Relaxed structures from a DFT study of these cases:
- a Ga vacancy with added 3 H near the interface of Si3N4 on the polar faces of Al0.25Ga0.75N
- a Ga vacancy near the interface of Si3N4 on the polar faces of Al0.25Ga0.75N

They can include metastable forms and reference structures, such as a clean host or a free molecule. Learned potentials proposed many of the starting structures, and made any amorphous part.

A periodic cell (Al20Ga54H24N146Si50, charge +2), relaxed in r2SCAN:
294
Lattice="11.4786 0 0 -0.4415 11.4701 0 -0.3003 -0.2072 23.7841" pbc="T T T"
H 7.263 10.325 0.015
N 10.196 1.199 0.469
N 0.038 6.63 0.537
N 9.172 4.404 0.674
N 6.986 1.979 0.776
N 3.83 2.715 0.831
N 0.746 3.52 0.835
N 6.085 5.025 0.76
N 2.124 8.898 0.828
N 10.56 9.68 0.812
N 4.3 11.082 0.775
N 8.299 7.367 0.912
N 5.238 8.042 0.894
N 1.635 0.419 0.956
N 3.093 5.801 0.958
N 7.464 10.424 1
Ga 8.738 2.496 1.239
Ga 10.132 7.858 1.326
Al 9.245 10.966 1.307
Ga 6.534 0.277 1.422
Ga 3.368 0.896 1.44
Al 0.392 1.684 1.353
Ga 5.687 3.188 1.395
Ga 10.945 4.869 1.396
Ga 7.833 5.568 1.438
Al 4.772 6.272 1.442
Ga 1.779 7.057 1.37
Al 0.834 10.178 1.406
Ga 2.57 4.081 1.457
Ga 6.981 8.632 1.529
Ga 3.901 9.33 1.488
N 8.787 2.511 3.244
N 9.225 10.933 3.227
N 0.357 1.75 3.264
N 5.659 3.316 3.35
N 10.962 4.837 3.304
N 10.1 7.837 3.287
N 0.859 10.075 3.317
N 6.522 0.206 3.366
N 3.486 0.953 3.38
N 2.574 4.056 3.398
N 7.82 5.539 3.357
N 4.818 6.325 3.36
N 1.739 7.108 3.358
N 6.941 8.611 3.436
N 3.895 9.319 3.411
Ga 1.682 0.445 3.917
Ga 10.094 1.24 3.932
Ga 6.995 2.011 3.929
Ga 9.198 4.282 3.943
Al 3.042 5.826 3.926
Ga 10.543 9.646 3.918
Ga 3.903 2.752 3.985
Ga 0.802 3.513 3.962
Al 6.083 5.051 3.965
Ga -0.031 6.598 3.973
Ga 8.319 7.336 3.954
Al 5.212 8.077 4.004
Al 2.14 8.854 3.986
Ga 7.447 10.43 3.955
Ga 4.341 11.141 4.029
N 2.998 5.84 5.848
N 1.693 0.455 5.888
N 10.097 1.226 5.885
N 6.986 1.956 5.899
N 3.893 2.748 5.926
N 0.778 3.534 5.915
N 9.252 4.296 5.894
N 6.1 5.038 5.851
N -0.022 6.543 5.922
N 8.321 7.349 5.888
N 5.189 8.125 5.885
N 2.165 8.847 5.889
N 10.535 9.64 5.888
N 7.417 10.452 5.909
N 4.365 11.127 5.98
Al 6.542 0.212 6.524
Ga 8.759 2.497 6.507
Ga 5.667 3.256 6.529
Ga 2.569 4.048 6.521
Al 10.984 4.788 6.511
Ga 7.867 5.547 6.483
Ga 4.774 6.317 6.513
Al 1.723 7.091 6.485
Ga 10.105 7.841 6.456
Ga 6.974 8.64 6.489
Al 3.896 9.363 6.518
Ga 0.836 10.139 6.517
Ga 9.205 10.914 6.5
Ga 3.454 0.963 6.559
Ga 0.384 1.73 6.555
N 6.525 0.222 8.43
N 10.996 4.769 8.412
N 7.814 5.536 8.422
N 1.731 7.096 8.38
N 10.06 7.737 8.388
N 6.945 8.626 8.439
N 3.936 9.331 8.411
N 3.43 1.013 8.526
N 0.419 1.693 8.531
N 8.753 2.509 8.45
N 5.63 3.283 8.491
N 2.613 4.007 8.486
N 4.829 6.316 8.477
N 0.969 10.22 8.494
N 9.121 10.996 8.453
H 10.272 8.642 8.796
H 0.09 9.953 8.935
H 9.781 10.371 8.906
Ga 9.196 4.311 9.025
Al 6.102 5.026 9.046
Ga -0.008 6.553 9.03
Ga 8.261 7.326 9.015
Al 5.225 8.09 9.028
Ga 10.09 1.28 9.129
Ga 6.98 2 9.09
Al 3.905 2.762 9.102
Ga 0.847 3.511 9.132
Ga 3.029 5.811 9.089
Ga 2.2 8.834 9.134
Ga 7.378 10.408 9.098
Ga 4.307 11.141 9.065
Al 1.742 0.494 9.195
N 6.138 5.012 10.944
N -0.014 6.659 10.945
N 8.355 7.398 10.917
N 5.218 8.095 10.919
N 3.91 2.776 11.011
N 9.197 4.322 10.953
N 2.972 5.85 11.047
N 7.445 10.42 11.047
N 4.271 11.057 11.009
N 1.706 0.478 11.113
N 10.073 1.313 11.061
N 7.042 1.986 11.065
N 0.823 3.509 11.136
N 2.183 8.819 11.094
N 10.574 9.802 11.441
Ga 10.967 4.881 11.521
Ga 4.795 6.282 11.55
Ga 6.478 0.17 11.588
Al 8.787 2.585 11.585
Ga 5.682 3.24 11.623
Ga 7.874 5.635 11.57
Ga 10.115 7.962 11.576
Ga 6.993 8.611 11.562
Al 3.933 9.277 11.612
Ga 3.494 0.976 11.714
Al 0.354 1.718 11.666
Al 1.671 7.086 11.674
Ga 2.608 4.064 11.768
Ga 9.163 11.027 11.777
Ga 0.926 10.135 11.895
H 0.226 1.546 13.247
H 3.802 1.157 13.303
N 6.097 -0.008 13.419
N 8.925 2.953 13.395
N 10.795 5.192 13.452
N 8.072 5.781 13.5
N 5.023 6.107 13.459
N 9.981 7.751 13.48
N 6.978 8.29 13.453
N 1.402 7.147 13.559
N 4.065 8.686 13.565
N 5.58 3.147 13.733
N 2.97 4.286 13.679
N 9.012 0.017 13.823
N 1.609 9.832 13.843
H 6.558 3.38 13.946
H -0.023 4.512 13.86
Si 9.148 4.565 13.94
Si 8.382 7.426 14.018
Si 5.492 7.63 14.05
H 4.267 9.623 13.956
Si -0.206 6.818 14.125
Si 4.591 4.652 14.228
H 0.448 2.659 14.302
Si 2.393 8.347 14.324
Si 5.589 1.334 14.419
H 9.32 10.984 14.35
Si 6.957 11.188 14.491
Si 8.826 1.724 14.572
N 0.547 3.4 15.014
N 7.237 1.39 15.141
Si 2.153 3.928 15.145
Si 0.897 10.599 15.119
N 1.518 0.807 15.373
N 10.67 10.642 15.537
N 9.201 4.336 15.61
N 3.342 2.765 15.723
N 8.468 7.873 15.718
N 4.647 0.478 15.763
N 10.086 1.844 15.775
N 5.693 7.654 15.762
N 6.578 10.18 15.792
N -0.381 6.794 15.876
Si 10.607 3.462 16.038
N 4.724 4.839 15.957
N 2.815 8.042 16.019
Si -0.114 0.806 16.133
Si 3.014 1.179 16.131
H 9.041 5.13 16.215
N 1.954 5.274 16.263
Si 7.035 8.596 16.303
Si 4.549 3.353 16.848
Si 9.806 7.591 16.756
Si 4.38 7.929 16.761
N 1.283 10.026 16.763
Si 5.268 10.88 16.777
H 6.422 2.061 16.924
Si 0.491 5.757 17.02
Si 3.453 5.405 17.066
Si -0.368 10.202 17.16
N 4.235 9.586 17.377
N 11.075 4.213 17.478
Si 2.502 9.166 17.466
N 5.687 2.351 17.578
H 6.813 6.045 17.693
N 2.585 1.359 17.78
N 10.3 8.917 17.802
N -0.145 0.321 17.864
N 9.401 6.44 17.95
N 6.846 0.122 18.035
N 4.064 6.707 17.964
N 7.079 8.77 18.014
H 1.962 0.65 18.143
N 3.493 4.005 18.053
H 8.741 2.142 18.516
N 0.605 6.748 18.455
Si 7.929 5.992 18.65
Si 7.368 10.363 18.742
Si 2.669 2.73 18.797
Si 10.061 3.885 18.915
Si 5.907 1.273 19.019
N 9.642 2.207 18.984
N 8.36 4.431 19.201
Si 10.566 6.517 19.237
N 2.11 8.845 19.196
Si 10.359 0.687 19.281
N 8.975 10.675 19.362
Si 10.106 9.304 19.502
Si 6.503 8.13 19.579
Si 4.28 6.282 19.688
N 4.977 -0.072 19.814
N 1.305 3.029 19.831
Si 1.608 7.268 19.805
N 10.94 4.98 19.937
N 3.828 2.293 19.96
N 5.427 4.904 20.012
N 2.568 5.859 20.134
N 7.503 6.866 20.105
N 4.896 7.925 20.134
N 6.403 2.479 20.224
N 9.894 7.776 20.181
N 6.64 9.757 20.18
Si 7.116 4.044 20.297
N 2.14 0.32 20.354
Si 1.716 10.065 20.438
Si 1.138 4.654 20.479
N -0.03 9.886 20.459
Si 3.772 0.738 20.649
Si 4.895 3.371 20.61
Si 4.781 9.734 20.668
Si 1.122 1.591 20.911
N 10.985 0.931 20.998
H -0.392 10.697 20.98
Si 8.691 7.373 21.338
N 0.696 7.367 21.413
H 0.167 8.239 21.383
N 3.132 9.878 21.534
Si 7.259 10.098 21.779
N 8.362 0.286 22.013
N 7.345 4.321 22.032
N 0.779 4.828 22.189
N 9.547 6.025 22.213
N 8.203 8.748 22.183
N 4.069 0.944 22.326
N 4.5 3.649 22.261
N 5.527 10.149 22.266
H 7.559 0.83 22.354
Si 9.802 1.255 22.375
N 1.662 2.288 22.398
N 10.108 3.036 22.371
H 5.466 6.14 22.386
Si -0.165 6.239 22.507
Si 8.955 4.4 22.688
Si 5.761 4.751 22.794
Si 4.046 10.831 22.814
Si 3.421 2.412 22.897
Si 0.365 3.346 22.897
H 1.9 8.672 23.591
H 10.204 9.448 23.572
H 7.941 7.319 23.686
H 4.967 7.895 23.657

A periodic cell (Al20Ga54H24N146Si50), relaxed in r2SCAN:
294
Lattice="11.4786 0 0 -0.4415 11.4701 0 -0.3003 -0.2072 23.7841" pbc="T T T"
H 7.271 10.33 0.014
N 10.196 1.2 0.473
N 0.041 6.629 0.539
N 9.173 4.405 0.676
N 6.989 1.981 0.777
N 3.83 2.714 0.831
N 0.749 3.519 0.835
N 6.088 5.026 0.762
N 2.123 8.898 0.831
N 10.561 9.68 0.815
N 4.302 11.08 0.774
N 1.634 0.414 0.943
N 3.101 5.803 0.936
N 8.302 7.369 0.912
N 5.24 8.041 0.897
N 7.467 10.425 1
Ga 8.74 2.496 1.233
Al 0.403 1.678 1.347
Ga 10.138 7.855 1.322
Al 9.248 10.968 1.306
Ga 6.533 0.279 1.416
Ga 3.358 0.894 1.429
Ga 5.686 3.188 1.389
Ga 2.577 4.096 1.449
Ga 10.95 4.869 1.391
Ga 7.833 5.569 1.434
Al 4.762 6.268 1.439
Ga 1.792 7.047 1.362
Al 0.838 10.186 1.404
Ga 6.983 8.633 1.525
Ga 3.9 9.33 1.485
N 8.787 2.513 3.245
N 9.226 10.934 3.228
N 0.356 1.753 3.264
N 5.659 3.319 3.349
N 10.963 4.839 3.302
N 10.101 7.838 3.287
N 0.858 10.073 3.319
N 6.523 0.206 3.364
N 3.489 0.954 3.377
N 2.574 4.055 3.397
N 7.821 5.541 3.357
N 4.823 6.327 3.362
N 1.738 7.11 3.36
N 6.942 8.613 3.434
N 3.895 9.319 3.411
Ga 1.683 0.446 3.909
Ga 10.096 1.243 3.931
Ga 6.995 2.013 3.924
Ga 9.2 4.284 3.941
Al 3.042 5.826 3.916
Ga 10.545 9.646 3.917
Ga 3.901 2.753 3.98
Ga 0.805 3.514 3.958
Al 6.083 5.053 3.964
Ga -0.028 6.599 3.971
Ga 8.32 7.337 3.953
Al 5.213 8.076 4.003
Al 2.138 8.852 3.985
Ga 7.448 10.432 3.954
Ga 4.34 11.142 4.026
N 6.101 5.04 5.849
N 2.998 5.842 5.843
N 1.693 0.457 5.883
N 10.096 1.226 5.885
N 6.986 1.957 5.896
N 3.894 2.749 5.922
N 0.776 3.536 5.913
N 9.252 4.298 5.892
N -0.024 6.544 5.921
N 8.321 7.351 5.887
N 5.19 8.128 5.883
N 2.166 8.848 5.888
N 10.534 9.641 5.888
N 7.417 10.454 5.908
N 4.366 11.128 5.977
Al 6.542 0.214 6.525
Ga 8.758 2.499 6.508
Ga 5.667 3.258 6.53
Ga 2.569 4.049 6.52
Al 10.984 4.791 6.514
Ga 7.867 5.55 6.487
Ga 4.773 6.318 6.514
Al 1.722 7.092 6.484
Ga 10.105 7.843 6.463
Ga 6.974 8.641 6.494
Al 3.896 9.364 6.519
Ga 0.837 10.141 6.52
Ga 9.205 10.915 6.506
Ga 3.454 0.965 6.559
Ga 0.385 1.733 6.555
N 6.524 0.224 8.428
N 8.751 2.512 8.447
N 10.994 4.772 8.409
N 7.812 5.539 8.422
N 1.728 7.098 8.376
N 10.059 7.739 8.39
N 6.945 8.626 8.44
N 3.937 9.332 8.408
N 3.431 1.015 8.521
N 0.418 1.695 8.526
N 5.63 3.286 8.487
N 2.612 4.008 8.481
N 4.828 6.318 8.473
N 0.97 10.222 8.491
N 9.118 10.998 8.454
H 10.271 8.637 8.814
H 9.775 10.382 8.926
Ga 9.195 4.314 9.033
Ga -0.01 6.556 9.041
Ga 8.263 7.326 9.03
Al 5.224 8.091 9.035
H 0.098 9.962 8.952
Ga 10.088 1.283 9.132
Ga 6.978 2.004 9.097
Al 3.904 2.765 9.107
Ga 0.846 3.514 9.139
Al 6.1 5.028 9.054
Ga 3.026 5.813 9.095
Ga 2.2 8.835 9.14
Ga 7.375 10.41 9.107
Ga 4.305 11.142 9.074
Al 1.742 0.496 9.196
N 6.133 5.014 10.944
N -0.018 6.662 10.948
N 8.355 7.399 10.924
N 5.214 8.099 10.919
N 3.908 2.779 11.004
N 9.194 4.322 10.953
N 2.965 5.853 11.038
N 4.27 11.06 11.011
N 1.704 0.482 11.102
N 10.071 1.317 11.058
N 7.04 1.991 11.064
N 0.818 3.51 11.131
N 2.184 8.82 11.091
N 7.438 10.424 11.051
N 10.578 9.809 11.346
Ga 10.964 4.886 11.534
Ga 6.475 0.176 11.603
Al 8.787 2.587 11.591
Ga 5.674 3.243 11.639
Ga 7.869 5.636 11.592
Ga 4.786 6.283 11.561
Ga 10.118 7.984 11.603
Ga 6.992 8.609 11.574
Al 3.93 9.28 11.624
Ga 3.485 0.981 11.722
Al 0.355 1.718 11.663
Al 1.668 7.087 11.685
Ga 2.604 4.068 11.787
Ga 9.177 11.015 11.761
Ga 0.907 10.132 11.888
H 0.232 1.531 13.239
H 3.749 1.147 13.3
N 6.091 0.013 13.429
N 8.935 2.948 13.396
N 10.795 5.195 13.457
N 8.064 5.765 13.506
N 5.004 6.114 13.457
N 9.988 7.791 13.502
N 6.983 8.28 13.455
N 1.395 7.157 13.555
N 4.065 8.694 13.565
N 5.575 3.152 13.726
N 2.951 4.278 13.661
N 9.007 0.018 13.824
N 1.607 9.842 13.837
H 6.547 3.399 13.948
H -0.018 4.524 13.872
Si 9.145 4.567 13.942
Si 8.398 7.411 14.012
Si 5.492 7.621 14.049
H 4.265 9.628 13.964
Si -0.215 6.839 14.12
Si 4.555 4.66 14.214
H 0.444 2.651 14.302
Si 2.386 8.349 14.326
H 9.312 10.981 14.352
Si 5.592 1.347 14.45
Si 6.952 11.196 14.498
Si 8.829 1.724 14.578
N 0.552 3.388 15.012
Si 2.172 3.899 15.124
Si 0.902 10.604 15.118
N 7.244 1.397 15.157
N 1.521 0.809 15.382
N 10.673 10.645 15.538
N 9.204 4.325 15.611
N 3.372 2.738 15.71
N 8.463 7.856 15.72
N 4.651 0.462 15.777
N 10.09 1.839 15.779
N 5.689 7.654 15.761
N 6.583 10.179 15.794
N 4.709 4.837 15.947
N -0.381 6.79 15.876
Si 10.616 3.458 16.034
N 2.808 8.043 16.017
Si -0.106 0.806 16.137
Si 3.018 1.178 16.148
H 9.048 5.12 16.216
N 1.951 5.253 16.252
Si 7.035 8.59 16.298
Si 4.54 3.346 16.842
Si 9.807 7.585 16.752
Si 4.372 7.928 16.755
N 1.287 10.029 16.765
Si 5.263 10.864 16.782
H 6.421 2.064 16.925
Si 0.501 5.752 17.01
Si 3.444 5.396 17.056
Si -0.365 10.199 17.157
N 4.245 9.574 17.396
N 11.074 4.209 17.476
Si 2.509 9.164 17.459
N 5.698 2.367 17.585
H 6.81 6.045 17.695
N 2.59 1.354 17.796
N 10.301 8.915 17.799
N -0.149 0.316 17.866
N 9.399 6.435 17.946
N 6.855 0.121 18.036
N 4.058 6.7 17.959
N 7.083 8.767 18.013
N 3.494 4.006 18.058
H 2.023 0.621 18.195
N 0.607 6.744 18.45
H 8.753 2.137 18.49
Si 7.928 5.992 18.65
Si 7.372 10.359 18.738
Si 2.667 2.735 18.794
Si 10.061 3.885 18.912
Si 5.92 1.277 19.01
N 9.638 2.204 18.987
N 8.353 4.428 19.198
Si 10.567 6.511 19.229
N 2.108 8.846 19.198
Si 10.358 0.683 19.278
N 8.977 10.669 19.368
Si 10.111 9.295 19.5
Si 6.5 8.124 19.574
Si 4.273 6.278 19.679
N 4.978 -0.06 19.814
N 1.29 3.027 19.824
Si 1.606 7.266 19.8
N 10.925 4.977 19.94
N 3.8 2.308 19.989
N 5.425 4.904 20.023
N 2.564 5.858 20.136
N 7.498 6.862 20.105
N 4.893 7.923 20.132
N 6.396 2.477 20.234
N 9.902 7.77 20.177
N 6.638 9.753 20.177
Si 7.108 4.045 20.294
N 2.14 0.317 20.368
Si 1.717 10.062 20.438
Si 1.123 4.653 20.47
N -0.028 9.886 20.46
Si 4.891 3.372 20.612
Si 3.772 0.745 20.651
Si 4.781 9.737 20.659
Si 1.124 1.595 20.908
N 10.985 0.935 21
H -0.388 10.701 20.973
Si 8.694 7.374 21.324
N 0.706 7.369 21.423
H 0.165 8.234 21.38
N 3.137 9.876 21.535
Si 7.26 10.093 21.773
N 8.365 0.283 22.015
N 7.347 4.321 22.034
N 0.774 4.828 22.186
N 9.545 6.029 22.22
N 8.206 8.746 22.181
H 7.56 0.829 22.344
N 4.07 0.943 22.331
N 4.506 3.65 22.27
N 5.531 10.149 22.265
Si 9.805 1.256 22.369
N 1.665 2.294 22.396
N 10.106 3.036 22.377
H 5.472 6.145 22.394
Si -0.164 6.241 22.5
Si 8.956 4.404 22.685
Si 5.763 4.753 22.792
Si 4.048 10.828 22.808
Si 3.42 2.414 22.894
Si 0.368 3.349 22.895
H 1.898 8.673 23.593
H 10.206 9.449 23.574
H 7.948 7.321 23.685
H 4.966 7.892 23.66

A periodic cell (Al20Ga54H24N146Si50), relaxed in r2SCAN:
294
Lattice="11.4786 0 0 -0.4415 11.4701 0 -0.3003 -0.2072 23.7841" pbc="T T T"
N 10.184 1.202 0.453
N 0.034 6.62 0.527
N 9.165 4.404 0.671
N 6.976 1.98 0.767
N 3.818 2.71 0.831
N 0.738 3.512 0.831
N 6.073 5.021 0.76
N 2.107 8.895 0.831
N 10.538 9.674 0.793
N 4.286 11.078 0.77
N 1.619 0.408 0.94
N 3.085 5.798 0.936
N 8.272 7.358 0.884
N 5.216 8.036 0.892
N 7.426 10.419 0.962
Ga 8.725 2.496 1.232
Al 9.207 10.97 1.247
Al 0.388 1.671 1.346
Ga 10.112 7.835 1.271
Ga 6.513 0.284 1.419
Ga 3.342 0.89 1.431
Ga 5.675 3.185 1.39
Ga 10.94 4.861 1.391
Ga 7.818 5.56 1.43
Al 4.747 6.263 1.438
Ga 1.78 7.045 1.363
Al 0.817 10.181 1.396
Ga 2.564 4.091 1.452
Ga 6.964 8.629 1.509
Ga 3.884 9.33 1.485
N 8.775 2.511 3.239
N 10.074 7.803 3.23
N 9.175 10.951 3.159
N 0.345 1.743 3.264
N 5.647 3.314 3.347
N 10.957 4.831 3.302
N 7.808 5.529 3.349
N 0.816 10.061 3.32
N 6.498 0.212 3.358
N 3.466 0.948 3.38
N 2.561 4.053 3.4
N 4.811 6.322 3.359
N 1.729 7.113 3.362
N 6.93 8.608 3.415
N 3.879 9.32 3.411
Ga 10.458 9.627 3.781
Ga 1.662 0.43 3.911
Ga 10.078 1.231 3.925
Ga 6.985 2.011 3.931
Ga 9.192 4.278 3.944
Al 3.032 5.825 3.921
Ga 8.3 7.325 3.937
Ga 7.42 10.434 3.945
Ga 3.889 2.751 3.979
Ga 0.794 3.503 3.967
Al 6.073 5.048 3.963
Ga -0.039 6.598 3.958
Al 5.205 8.072 3.994
Al 2.119 8.858 3.985
Ga 4.324 11.144 4.033
N 10.258 9.605 5.726
N 6.103 5.038 5.848
N 2.997 5.844 5.846
N 1.704 0.461 5.89
N 10.093 1.216 5.871
N 6.986 1.957 5.901
N 3.901 2.771 5.92
N 0.774 3.525 5.922
N 9.254 4.298 5.892
N -0.017 6.553 5.909
N 8.314 7.339 5.869
N 5.211 8.107 5.872
N 2.213 8.842 5.891
H -0.346 10.084 5.911
N 7.353 10.452 5.884
N 4.348 11.132 5.988
Al 6.527 0.217 6.544
Ga 8.767 2.495 6.522
Ga 5.679 3.265 6.539
Ga 2.564 4.055 6.53
Al 10.987 4.793 6.516
Ga 7.868 5.547 6.489
Ga 4.777 6.311 6.519
Al 1.728 7.093 6.501
Ga 10.09 7.815 6.456
Ga 6.983 8.64 6.497
Al 3.969 9.342 6.535
Ga 3.485 1.018 6.587
Ga 0.367 1.719 6.585
Ga 9.091 10.955 6.597
Ga 1.315 10.253 6.801
N 6.516 0.222 8.443
N 11.006 4.804 8.412
N 7.835 5.56 8.425
N 1.747 7.106 8.386
N 10.086 7.81 8.374
N 6.955 8.628 8.439
N 3.963 9.319 8.42
N 3.437 1.04 8.543
N 0.425 1.698 8.547
N 8.772 2.516 8.459
N 5.644 3.297 8.492
N 2.617 4.016 8.488
N 4.84 6.319 8.477
N 9.158 10.935 8.464
H 10.278 8.784 8.639
N 1.009 10.219 8.586
Ga 9.211 4.313 9.024
Ga -0.006 6.607 9.026
Ga 8.298 7.364 9.009
Al 5.247 8.093 9.039
Ga 10.088 1.162 9.107
Ga 6.996 1.996 9.087
Al 3.915 2.779 9.114
Ga 0.843 3.513 9.133
Al 6.122 5.039 9.051
Ga 3.035 5.82 9.095
Ga 7.467 10.424 9.086
Ga 4.306 11.14 9.071
Al 1.726 0.456 9.217
Ga 2.179 8.859 9.174
H 10.675 10.043 10.437
N 9.209 4.334 10.95
N 6.149 5.022 10.944
N -0.002 6.675 10.946
N 8.373 7.41 10.915
N 5.233 8.096 10.926
N 3.922 2.791 11.015
N 2.977 5.856 11.043
N 4.267 11.061 11.018
N 10.078 1.307 11.064
N 7.051 1.994 11.064
N 0.826 3.514 11.136
N 2.209 8.816 11.133
N 7.443 10.426 11.063
N 1.714 0.484 11.152
N 10.592 9.824 11.441
Ga 10.978 4.889 11.523
Ga 6.475 0.178 11.587
Al 8.799 2.596 11.57
Ga 5.695 3.251 11.637
Ga 7.882 5.643 11.578
Ga 4.799 6.284 11.561
Ga 10.119 7.93 11.605
Ga 7.003 8.616 11.57
Al 3.959 9.278 11.63
Ga 3.51 1 11.718
Al 0.353 1.728 11.672
Al 1.687 7.084 11.694
Ga 2.611 4.074 11.787
Ga 9.098 11.085 11.832
Ga 1.021 10.154 11.956
H 0.214 1.544 13.25
H 3.836 1.177 13.314
N 6.097 0.002 13.419
N 8.942 2.956 13.384
N 10.804 5.211 13.452
N 8.085 5.783 13.495
N 5.014 6.117 13.459
N 10.003 7.823 13.499
N 6.991 8.287 13.456
N 1.403 7.163 13.563
N 4.077 8.698 13.576
N 5.582 3.162 13.723
N 2.955 4.285 13.663
N 9.017 0.014 13.828
H -0.007 4.542 13.867
Si 9.155 4.575 13.93
N 1.617 9.846 13.856
H 6.552 3.403 13.958
Si 8.406 7.424 14.01
H 4.281 9.63 13.974
Si -0.206 6.849 14.123
Si 5.503 7.622 14.051
Si 4.561 4.663 14.213
H 0.442 2.659 14.294
Si 2.404 8.344 14.335
Si 5.565 1.342 14.42
H 9.317 10.989 14.378
Si 6.947 11.203 14.497
Si 8.821 1.744 14.575
N 0.553 3.394 15.008
N 7.237 1.402 15.14
Si 2.174 3.903 15.123
Si 0.905 10.611 15.134
N 1.521 0.814 15.382
N 10.675 10.649 15.539
N 9.205 4.33 15.6
N 3.373 2.741 15.708
N 8.471 7.867 15.717
N 4.648 0.458 15.771
N 10.086 1.845 15.775
N 5.696 7.657 15.764
N 6.586 10.184 15.794
N 4.711 4.84 15.947
N -0.38 6.797 15.875
Si 10.616 3.464 16.028
N 2.812 8.046 16.023
Si -0.108 0.814 16.137
Si 3.022 1.181 16.147
H 9.043 5.123 16.206
N 1.952 5.257 16.252
Si 7.04 8.596 16.298
Si 4.541 3.348 16.839
Si 9.809 7.59 16.753
Si 4.379 7.931 16.759
N 1.287 10.03 16.77
Si 5.264 10.868 16.781
H 6.416 2.06 16.916
Si 0.501 5.754 17.009
Si 3.446 5.398 17.056
Si -0.368 10.205 17.162
N 4.248 9.577 17.398
N 11.072 4.213 17.471
Si 2.512 9.166 17.463
N 5.697 2.366 17.58
H 6.81 6.048 17.689
N 2.591 1.355 17.793
N 10.301 8.92 17.8
N -0.151 0.323 17.864
N 9.398 6.437 17.943
N 6.854 0.125 18.034
N 4.06 6.702 17.959
N 7.086 8.77 18.011
N 3.495 4.007 18.055
H 2.031 0.62 18.196
N 0.607 6.747 18.447
H 8.746 2.141 18.489
Si 7.926 5.995 18.646
Si 7.37 10.362 18.738
Si 2.667 2.737 18.791
Si 10.058 3.888 18.908
Si 5.917 1.28 19.009
N 9.634 2.208 18.981
N 8.351 4.431 19.196
Si 10.567 6.512 19.226
N 2.108 8.847 19.197
Si 10.354 0.688 19.277
N 8.976 10.672 19.365
Si 10.108 9.297 19.502
Si 6.499 8.127 19.573
Si 4.273 6.279 19.679
N 4.976 -0.059 19.81
N 1.29 3.028 19.819
Si 1.605 7.266 19.799
N 10.926 4.978 19.935
N 3.801 2.308 19.984
N 5.422 4.905 20.022
N 2.564 5.858 20.132
N 7.496 6.863 20.101
N 4.892 7.925 20.13
N 6.394 2.48 20.231
N 9.901 7.77 20.174
N 6.635 9.757 20.174
Si 7.104 4.049 20.292
N 2.137 0.318 20.363
Si 1.714 10.063 20.438
Si 1.122 4.652 20.467
N -0.031 9.888 20.461
Si 3.769 0.746 20.648
Si 4.888 3.372 20.611
Si 4.779 9.739 20.656
Si 1.122 1.596 20.903
N 10.982 0.938 20.993
H -0.39 10.705 20.972
Si 8.693 7.375 21.319
N 0.705 7.367 21.419
H 0.163 8.231 21.378
N 3.134 9.876 21.532
Si 7.26 10.097 21.77
N 8.36 0.288 22.004
N 7.34 4.324 22.032
N 0.773 4.825 22.18
N 9.542 6.029 22.212
N 8.208 8.751 22.171
H 7.555 0.831 22.34
N 4.065 0.943 22.328
N 4.498 3.649 22.267
N 5.526 10.151 22.261
Si 9.798 1.263 22.361
N 1.659 2.292 22.392
N 10.101 3.041 22.367
H 5.464 6.143 22.392
Si -0.165 6.236 22.493
Si 8.95 4.406 22.681
Si 5.754 4.751 22.791
Si 4.04 10.829 22.806
Si 3.413 2.412 22.893
Si 0.362 3.347 22.891
H 1.884 8.67 23.594
H 10.201 9.446 23.551
H 7.899 7.3 23.657
H 4.934 7.884 23.654
H 6.852 10.115 23.776
